* SnBi, (100) film, about 9 Å thick, with Pb for the outermost Sn: r2SCAN calculated Eg 0.00 eV